Computed values

crystal & case & method & remark & defect level (0/-2) above E$_V$ of a-HfO$_2$ [eV] \\
\hline
O_i near the a-HfO$_2$/a-SiO$_2$ interface & 4.0 Å into the amorphous SiO2 from interface 1, bonded to 2 O at charge +2, bonded to 3 Hf at charge -2 & TASK & one site in one model; the defect moves or rebonds away from this site; not converged with the cell's size; its depth differs with its charge; the same calculation in HSE06 missed its lab check & 0.67 \\
interstitial O near the interface of amorphous HfO2 on amorphous Al2O3 & 5.8 Å into the amorphous HfO2 from interface 1, bonded to 3 Hf + 1 O at charge +2, bonded to 4 Hf at charge -2 & DFT (r2SCAN) & one site in one model; the glass itself may hold the carrier; includes a wider rearrangement of the stack; the defect moves or rebonds away from this site; not converged with the cell's size; its depth differs with its charge; the same calculation in HSE06 missed its lab check & 0.48 \\